First-principles data

crystal, symmetry, method, mean Bader charge (C) [e], mean Bader charge (H) [e], mean Bader charge (O) [e], mean Bader charge (N) [e], mean Bader charge (Cl) [e]
C₁₁H₁₅ClN₄O, P-1, r²SCAN+rVV10, 0.46, 0.10, -1.19, -1.31, -0.23